We ran PBEsol on Be2HgCdS4 [P3m1, No. 156] (-1.5% uniaxial strain along [0001]) and found that its a-axis length is 3.752 Å, its unit-cell parameter c is 12.56 Å, its density is 4.982 g cm⁻³, its avg. NN distance rNN is 2.220 Å, its shortest Cd nearest-neighbour distance is 2.453 Å and its maximum first-shell Cd–neighbour separation r_max is 2.463 Å.